DFT results

CsHSeO4 (space group P21/c), electrons in the conduction band by HSE06+SOC -> thermopower at 600 K for a doping level of 1e+18 cm⁻³ -506 uV/K, thermopower at 600 K for a doping level of 1e+19 cm⁻³ -310 uV/K, thermopower at 600 K for a doping level of 1e+20 cm⁻³ -133 uV/K
BaCuAs (space group P-6m2), electrons by HSE06+SOC -> thermopower at 900 K for a doping level of 1e+18 cm⁻³ 173 uV/K, thermopower at 900 K for a doping level of 1e+19 cm⁻³ -21 uV/K, thermopower at 900 K for a doping level of 1e+20 cm⁻³ -420 uV/K, thermopower at 900 K for a doping level of 1e+21 cm⁻³ -248 uV/K
LiFeSe4O10 (space group Pnc2) by DFT-HSE06 -> ε∞ 3.90, refractive index n 1.97, birefringence 0.059, normal-incidence reflectivity from ε∞ 0.107, electronic polarizability αe 24.7 Å³ per formula unit
MgCdTe2 (space group P3m1) by DFT-r2SCAN -> rms deviation of magnesium atoms from their equilibrium positions along one axis at 0 K 6.4 pm, rms deviation of magnesium atoms from their equilibrium positions along one axis at 300 K 14.6 pm, rms deviation of cadmium atoms from their equilibrium positions along one axis at 0 K 4.9 pm, rms deviation of cadmium atoms from their equilibrium positions along one axis at 300 K 15.7 pm, rms deviation of tellurium atoms from their equilibrium positions along one axis at 0 K 4.4 pm, rms deviation of tellurium atoms from their equilibrium positions along one axis at 300 K 13.5 pm